DFT results

According to transition-state theory on r2SCAN+rVV10, a lone Zr adatom at a step of Cu(100) whose edge runs along a close-packed row (remark: this method missed its lab check on barriers; the adatom is metastable, as it's lower once it enters or rearranges the surface) has a rate per path of descending the step by a hop (25 °C) of 2.8e-08 s⁻¹, a rate per path of descending the step by a hop (100 °C) of 0.00031 s⁻¹, a rate per path of descending the step by a hop (250 °C) of 13 s⁻¹ and a rate per path of descending the step by a hop (400 °C) of 4600 s⁻¹.